Relaxed structures from a DFT study of N on O's site near the interface of Al2SiO5 on GaN(0001)

They can include metastable forms and reference structures, such as a clean host or a free molecule. Learned potentials proposed many of the starting structures, and made any amorphous part.

A periodic cell (Al60Ga150H8N151O151Si30, charge +2, net moment 1 μB), relaxed in HSE06:
550
Lattice="11.037 11.47 0 -11.92 11.47 0 0.5053 -0.5656 23.5528" pbc="T T T"
N 4.974 6.299 0.005
N -8.334 12.399 0.038
N 3.141 12.402 0.043
N 0.471 1.67 0.073
N 2.706 3.968 0.09
N -3.403 5.555 0.087
N -1.19 7.848 0.071
N -4.238 8.607 0.056
N 7.239 8.615 0.068
N -10.485 10.141 0.052
N 0.994 10.142 0.052
N -2.099 10.874 0.087
N 9.379 10.879 0.085
N 0.025 13.138 0.066
N 2.252 15.438 0.095
N -3.853 17.028 0.083
N -1.642 19.321 0.069
Ga -3.464 12.195 0.501
Ga 8.015 12.203 0.498
Ga -6.537 12.969 0.492
Ga 4.939 12.971 0.502
Ga 3.197 19.008 0.547
Ga 1.428 5.303 0.633
Ga -1.605 6.01 0.624
Ga -4.784 6.826 0.634
Ga 3.632 7.543 0.572
Ga -5.625 9.836 0.571
Ga 5.851 9.845 0.582
Ga -8.665 10.563 0.606
Ga 2.808 10.571 0.617
Ga -1.238 14.476 0.65
Ga -4.35 15.206 0.552
Ga 7.13 15.206 0.554
Ga -7.409 15.99 0.589
Ga 4.067 15.989 0.583
Ga 0.974 16.772 0.632
Ga -2.049 17.481 0.621
Ga -0.793 3.008 0.655
Ga 0.592 8.333 0.66
Ga -2.539 9.083 0.733
Ga -11.812 11.386 0.727
Ga -0.336 11.385 0.727
Ga -9.675 13.668 0.698
Ga 1.798 13.67 0.702
Ga -5.215 18.308 0.655
Ga 0.143 19.805 0.658
Ga -2.978 20.562 0.737
N -3.886 3.74 2.522
N -7.867 7.563 2.539
N -5.634 9.884 2.534
N 5.843 9.885 2.542
N -3.455 12.161 2.483
N 8.022 12.161 2.482
N -6.526 12.918 2.476
N 4.95 12.918 2.484
N -4.327 15.212 2.518
N -0.796 2.981 2.6
N 1.425 5.298 2.584
N -1.657 6.041 2.578
N -4.76 6.811 2.589
N 3.612 7.565 2.55
N 0.559 8.335 2.593
N -2.535 9.102 2.647
N -8.726 10.62 2.564
N 2.751 10.623 2.571
N -11.83 11.381 2.643
N -0.352 11.382 2.644
N -9.632 13.666 2.621
N 1.844 13.665 2.626
N -1.238 14.451 2.595
N -7.411 15.971 2.555
N 4.065 15.969 2.555
N 0.98 16.768 2.583
N -2.099 17.511 2.577
N -5.199 18.283 2.601
N 0.117 19.804 2.591
N -2.976 20.575 2.65
Ga -2.575 2.468 3.182
Ga 2.746 3.999 3.196
Ga -0.34 4.768 3.217
Ga -3.438 5.525 3.186
Ga -6.537 6.288 3.174
Ga 4.942 6.288 3.179
Ga 1.876 7.063 3.24
Ga -1.209 7.817 3.236
Ga -4.327 8.594 3.21
Ga 7.154 8.601 3.216
Ga -7.402 9.341 3.18
Ga 4.075 9.346 3.189
Ga -10.481 10.116 3.24
Ga 0.996 10.118 3.244
Ga -2.135 10.901 3.232
Ga 9.344 10.905 3.233
Ga -5.209 11.66 3.173
Ga 6.269 11.664 3.178
Ga -8.279 12.398 3.198
Ga 3.199 12.401 3.207
Ga -3.014 13.938 3.177
Ga -6.091 14.698 3.164
Ga 5.386 14.699 3.169
Ga 2.305 15.471 3.198
Ga -0.78 16.236 3.216
Ga -3.876 16.994 3.189
Ga 1.437 18.533 3.237
Ga -1.647 19.29 3.233
Ga 0.523 1.703 3.254
Ga 0.079 13.175 3.259
N -2.566 2.457 5.142
N -3.439 5.52 5.144
N -6.539 6.287 5.134
N 4.937 6.287 5.136
N -7.413 9.35 5.146
N -5.206 11.653 5.139
N 6.27 11.652 5.141
N -3.003 13.932 5.137
N -6.094 14.697 5.125
N 5.384 14.694 5.132
N -3.876 16.99 5.15
N 0.529 1.694 5.2
N 2.734 3.988 5.154
N -0.345 4.757 5.163
N 1.859 7.061 5.183
N -1.219 7.828 5.183
N -4.33 8.593 5.163
N 7.15 8.597 5.167
N 4.064 9.352 5.15
N -10.5 10.12 5.189
N 0.978 10.122 5.191
N -2.125 10.894 5.18
N 9.353 10.894 5.181
N -8.296 12.401 5.158
N 3.184 12.403 5.168
N 0.084 13.169 5.207
N 2.295 15.459 5.159
N -0.78 16.223 5.164
N 1.42 18.531 5.184
N -1.655 19.302 5.178
Ga 0.085 -0.09 5.831
Ga 2.3 2.208 5.807
Ga -0.803 2.975 5.788
Ga -3.89 3.734 5.769
Ga 4.5 4.505 5.765
Ga 1.421 5.268 5.792
Ga -1.671 6.035 5.776
Ga -4.777 6.796 5.765
Ga 6.7 6.8 5.756
Ga -7.841 7.565 5.793
Ga 3.632 7.568 5.792
Ga 0.545 8.342 5.826
Ga -2.562 9.1 5.795
Ga 8.922 9.099 5.794
Ga -5.657 9.866 5.789
Ga 5.819 9.87 5.793
Ga -8.732 10.617 5.815
Ga 2.745 10.619 5.821
Ga -0.357 11.381 5.833
Ga -3.447 12.163 5.804
Ga 8.026 12.156 5.812
Ga -6.537 12.921 5.777
Ga 4.946 12.921 5.793
Ga 1.86 13.68 5.811
Ga -1.247 14.448 5.801
Ga -4.331 15.199 5.764
Ga 4.063 15.977 5.772
Ga 0.984 16.739 5.798
Ga -2.098 17.509 5.765
Ga 0.108 19.812 5.83
N -0.801 2.971 7.741
N -3.892 3.728 7.726
N 4.485 4.502 7.722
N 1.419 5.268 7.74
N -1.663 6.035 7.722
N -4.785 6.791 7.718
N 6.691 6.793 7.709
N -7.841 7.558 7.741
N 3.629 7.56 7.737
N -5.665 9.867 7.749
N -6.554 12.925 7.73
N -4.337 15.194 7.725
N 4.053 15.974 7.728
N -2.08 17.513 7.706
N 2.286 2.202 7.78
N 0.553 8.356 7.779
N -2.561 9.097 7.751
N 8.924 9.088 7.751
N 5.809 9.864 7.75
N -8.746 10.612 7.782
N 2.733 10.613 7.787
N -0.369 11.376 7.802
N 11.109 11.371 7.801
N 8.027 12.144 7.774
N -3.441 12.167 7.766
N 4.935 12.917 7.751
N 1.847 13.672 7.783
N -1.251 14.449 7.766
N 0.982 16.74 7.751
N 0.116 19.826 7.788
Ga -3.858 17.003 8.249
Ga -3.442 5.528 8.308
Ga -4.335 8.571 8.349
Ga 7.144 8.581 8.335
Ga -5.221 11.662 8.348
Ga 0.504 1.693 8.39
Ga -2.561 2.468 8.375
Ga 2.732 4.001 8.386
Ga -0.344 4.755 8.352
Ga -6.542 6.275 8.396
Ga 4.924 6.274 8.368
Ga 1.871 7.052 8.377
Ga -1.219 7.821 8.356
Ga -7.426 9.324 8.415
Ga 4.052 9.323 8.425
Ga -2.146 10.87 8.424
Ga 9.336 10.859 8.43
Ga 6.251 11.642 8.392
Ga -8.302 12.39 8.398
Ga 3.181 12.39 8.407
Ga 0.066 13.167 8.394
Ga -3.01 13.948 8.407
Ga -6.12 14.71 8.352
Ga 5.369 14.71 8.364
Ga 2.303 15.47 8.387
Ga -0.779 16.233 8.367
Ga 1.441 18.525 8.383
Ga -1.654 19.292 8.369
Ga -10.502 10.137 8.469
Ga 0.975 10.135 8.465
N -3.423 5.536 10.24
N -3.818 17.02 10.157
N -2.552 2.478 10.34
N -0.333 4.748 10.306
N 4.932 6.246 10.34
N 1.879 7.044 10.306
N -1.187 7.809 10.296
N -4.347 8.557 10.292
N 7.133 8.554 10.276
N -5.237 11.689 10.285
N -6.142 14.72 10.313
N 5.359 14.718 10.315
N -0.768 16.23 10.335
N 1.452 18.521 10.318
N -1.618 19.281 10.32
N 0.479 1.686 10.361
N 2.719 4.001 10.364
N -7.429 9.297 10.376
N 4.042 9.289 10.376
N 9.29 10.839 10.42
N -2.195 10.871 10.408
N 6.236 11.642 10.354
N -8.313 12.387 10.368
N 3.172 12.386 10.375
N 0.036 13.167 10.366
N -3.024 13.982 10.425
N 2.288 15.467 10.359
N 4.49 17.718 10.36
N -10.515 10.171 10.492
N 0.957 10.168 10.486
Ga 6.72 6.76 10.739
Ga -1.665 6.036 10.845
Ga -4.386 15.301 10.834
Ga 2.258 2.201 10.88
Ga -3.898 3.783 10.856
Ga -4.772 6.768 10.894
Ga 0.57 8.314 10.927
Ga -5.652 9.864 10.853
Ga -6.554 12.93 10.922
Ga 4.929 12.931 10.946
Ga 1.826 13.673 10.887
Ga 0.994 16.77 10.945
Ga -2.099 17.512 10.877
Ga 0.143 19.79 10.938
Ga -0.801 3.002 10.973
Ga 4.467 4.507 11.029
Ga 1.408 5.299 10.952
Ga -2.58 9.018 10.984
Ga 8.888 9 11.004
Ga 5.812 9.825 10.951
Ga -0.452 11.405 11.033
Ga -3.517 12.179 10.991
Ga 7.985 12.176 10.96
Ga -1.234 14.48 10.99
Ga 4.046 15.966 11.038
Ga -7.843 7.515 11.104
Ga 3.621 7.515 11.096
Ga -8.68 10.597 11.102
Ga 2.794 10.593 11.099
Ga 11.023 11.402 11.051
H -2.47 8.684 12.475
O -4.94 17.479 12.524
H -3.019 20.045 12.49
O -5.472 10.247 12.604
N -4.63 16.132 12.593
O -3.937 3.82 12.707
O -1.707 5.677 12.693
O -4.635 6.433 12.694
O 0.965 8.163 12.735
O 5.938 9.68 12.724
O 0.574 19.661 12.744
O 2.192 2.126 12.752
O 3.533 7.014 12.844
O 7.835 12.518 12.828
O -6.584 13.137 12.817
O 4.98 13.272 12.811
O 1.767 13.567 12.754
O -2.079 17.219 12.784
O -0.439 0.382 12.907
O -0.419 3.153 12.885
O 4.239 4.168 12.928
O 1.16 5.428 12.856
O -8.17 10.519 12.877
O 3.323 10.552 12.863
O -0.857 11.854 12.899
O -3.676 12.391 12.895
O -0.826 14.644 12.9
O 3.71 15.627 12.916
O 0.79 16.929 12.855
O 3.162 18.57 12.894
Al 6.632 13.721 13.423
Al 0.57 1.782 13.519
Al -0.37 4.827 13.482
Al -3.3 5.412 13.495
Al 0.157 13.251 13.524
Al -0.717 16.314 13.486
Al 3.395 13.707 13.611
Al -8.12 13.767 13.605
Al 2.141 6.627 13.763
Al -5.185 12.705 13.809
Al -3.574 17.119 13.776
Al 1.754 18.13 13.783
Al -2.382 11.592 13.891
Al 9.009 11.675 13.893
O -3.34 10.017 14.047
O 8.102 10.096 14.047
Si -4.993 9.945 14.06
Si 0.572 8.804 14.16
Si 6.416 9.917 14.202
Si 0.153 20.291 14.164
Al -5.121 7.018 14.318
O -0.966 8.897 14.442
O 1.352 10.186 14.408
Si -8.605 10.847 14.371
Si 2.868 10.823 14.367
Si 3.844 16.22 14.445
O -1.393 20.361 14.404
Si 4.351 4.811 14.45
O -10.111 10.201 14.456
O -3.352 7.025 14.64
O -5.553 8.626 14.732
O -8.493 12.417 14.674
O 2.953 12.39 14.682
O 5.133 17.04 14.846
O -3.793 18.579 14.763
O -2.701 4.479 14.864
O 5.622 5.657 14.903
Al -2.59 8.582 14.879
Al 8.897 8.729 14.863
O 5.942 11.199 15.028
O -5.461 11.265 14.955
O -4.877 13.908 14.974
O -3.16 15.97 14.996
O 2.997 5.529 15.082
O 1.156 7.52 15.058
O 6.059 8.645 15.135
O 6.702 13.868 15.092
O 3.655 14.717 15.138
O -7.805 14.76 15.133
O 2.53 16.984 15.101
O 0.737 19.01 15.067
O 0.762 1.705 15.189
O 0.278 13.168 15.201
O -0.275 5.239 15.26
O -0.676 16.704 15.27
Al 6.482 7.041 15.526
O -2.283 12.202 15.463
O 9.252 12.226 15.472
O -7.856 10.338 15.812
O 3.553 10.287 15.813
Si -1.703 4.76 16.023
Si -2.059 16.199 16.075
Al 0.117 6.744 16.421
O -2.776 9.245 16.424
Al -0.269 18.236 16.439
O 8.761 9.257 16.459
Si -5.209 13.951 16.514
Al 1.105 0.845 16.581
Al -6.278 11.131 16.619
Al 5.189 11.098 16.591
Al 0.675 12.307 16.58
Si 6.262 13.912 16.586
Al -8.269 13.883 16.724
O -1.359 3.367 16.842
O -6.564 12.998 16.774
O 4.901 12.985 16.823
Al 3.231 13.861 16.752
O 1.791 3.496 16.938
Al 2.785 5.028 16.919
O -1.763 6.119 16.945
O -10.651 10.597 16.88
O 0.803 10.586 16.863
O -1.75 14.815 16.875
Al -2.391 12.829 17.018
Al 9.079 12.89 17.003
O 1.353 14.974 16.975
Al 2.374 16.506 16.973
O -2.142 17.581 16.97
O -5.298 15.397 17.162
O 6.181 15.36 17.23
O 6.692 6.846 17.349
O -9.188 12.468 17.308
O 2.284 12.455 17.322
O 1.486 6.163 17.394
O -0.276 8.148 17.383
Al 2.69 10.637 17.377
Al -8.776 10.657 17.383
O 1.068 17.652 17.428
O -0.704 19.632 17.394
O -4.12 13.121 17.476
O 7.367 13.094 17.54
O 3.908 6.647 17.622
Al 0.254 3.25 17.686
O 4.027 3.902 17.727
O -4.734 6.765 17.7
O -4.918 10.195 17.657
O 6.593 10.201 17.702
Al -0.157 14.689 17.744
O 3.481 18.07 17.692
Si -3.306 9.728 17.809
Si 8.181 9.738 17.832
O 3.592 15.347 17.751
O -0.148 1.399 17.874
O -0.577 12.846 17.891
Si 0.424 9.429 17.952
Si 0.008 20.907 17.967
Al -3.029 6.744 18.225
O -9.398 9.062 18.177
O 2.054 9.056 18.177
O -7.219 10.835 18.184
O 4.254 10.799 18.168
O -2.539 11.214 18.229
Al -3.385 18.207 18.203
O 8.951 11.19 18.279
Si 5.35 6.939 18.387
Al 2.414 7.319 18.417
Si -6.116 6.899 18.498
Al 2.018 18.797 18.462
Al -6.329 15.558 18.556
Al 5.14 15.556 18.605
O 8.362 8.406 18.78
O -3.063 8.47 18.805
O -0.149 4.115 19.128
O 5.137 8.338 19.118
O -6.448 8.327 19.197
Al -5.994 10.073 19.182
Al 5.501 10.1 19.18
O -0.222 10.189 19.183
O -0.6 15.579 19.164
O -3.095 16.774 19.23
O -0.636 21.676 19.192
O -2.618 5.328 19.267
Al -1.147 11.616 19.259
Al 10.346 11.631 19.261
O 5.583 5.665 19.37
Al -4.379 13.202 19.367
Al 7.115 13.204 19.4
O -2.754 14.015 19.418
O -2.299 2.559 19.457
O 4.975 17.072 19.541
O -5.727 14.284 19.596
O 5.767 14.286 19.647
Si -1.691 4.102 19.656
Si -2.156 15.551 19.652
O -4.8 11.534 19.941
O 2.094 6.946 20.019
O 6.643 11.547 19.965
O 1.63 18.438 20.058
O -0.776 0.913 20.904
O -1.23 12.378 20.899
O -6.121 10.022 21.053
O 5.344 10.005 21.053
O 1.426 2.574 21.326
O -1.323 3.827 21.281
O 2.342 4.727 21.316
O -2.076 7.306 21.309
O -3.433 9.847 21.348
O 8.029 9.854 21.34
O -10.177 11.098 21.316
O 1.306 11.097 21.31
O 7.233 13.447 21.34
O -4.264 13.462 21.314
O 0.975 14.048 21.317
O -1.813 15.283 21.278
O 1.88 16.208 21.321
O -2.537 18.795 21.3
O -5.124 7.511 21.357
O 6.34 7.526 21.386
O -8.548 9.044 21.38
O 2.922 9.016 21.382
O -7.313 14.058 21.398
O 4.17 14.11 21.417
Al -2.029 2.157 21.534
Al -5.801 5.885 21.513
O 0.331 6.046 21.485
Si 2.416 6.36 21.483
O 4.066 6.676 21.454
O 0.237 8.654 21.461
Si -4.719 10.79 21.47
Si 6.739 10.793 21.479
Al -2.488 13.609 21.542
Si -5.696 14.402 21.509
Si 5.804 14.412 21.517
O -5.293 15.958 21.461
O 6.259 15.955 21.503
O -0.183 17.496 21.466
Si 1.992 17.836 21.502
O 3.622 18.163 21.495
O -0.206 20.119 21.465
Al 0.482 4.24 21.605
Al 5.677 5.915 21.598
Al -6.865 8.454 21.571
Al 4.604 8.453 21.607
Al 0.016 15.713 21.588
Al -3.541 8.134 21.714
Al 7.927 8.149 21.73
Al 0.841 0.997 21.773
Al 3.06 3.204 21.799
Si -9.958 9.593 21.832
Si 1.521 9.594 21.833
Al 0.398 12.467 21.766
Al 2.608 14.688 21.803
Si -0.593 7.321 21.871
Si -1.051 18.791 21.866
H -2.939 5.003 22.621
H -1.588 10.228 22.623
H 9.894 10.233 22.621
H -7.886 11.832 22.573
H 3.59 11.836 22.578
H -3.378 16.483 22.618
N -4.743 11.132 23.241
N 6.727 11.127 23.25
N -2.01 1.94 23.43
N 2.334 6.531 23.367
N -2.461 13.404 23.43
N -5.605 14.169 23.406
N 5.876 14.163 23.418
N 1.875 18 23.369
N 0.218 4.178 23.53
N -6.005 5.722 23.534
N -6.847 8.748 23.512
N 4.625 8.749 23.529
N -0.236 15.645 23.521
